Calculations on ordered Sc2Sn0.5Ge0.5Se (space group P2/m) with PBEsol yield a volume of 21.1 Å³/atom.
Calculations on Fe2CoPd8 (space group C2/m) with EAM (force field) yield a volume of 13.9 Å³/atom.
With OFR2, we obtain for NbHfF6 (space group I4/mmm) a density of states within about 0.4 eV of the Fermi level of 0.873 states/eV per atom.
With HSE12s, we obtain for TaHfCr2C2N2 (space group C2/m) a largest spin moment on one atom of 2.654 μB.
With PBEsol, we obtain for ScAgHfSe4 (space group Imma) a formation energy of -1.19 eV/atom.
Calculations on GaB2P3 (space group Imm2) with PBEsol (remark: without LO-TO splitting) yield a highest zone-center phonon of 740 cm-1.
With BEEF-vdW, we obtain for TaCa2ScO6 (space group Fm-3m) (remark: doubtful) a hole mass (harmonic mean over directions) of 1.357 m_e.
With HSE06+D3(BJ), we obtain for LiH4PCO3 (space group P2_1/c) a theoretical band gap of 7.65 eV.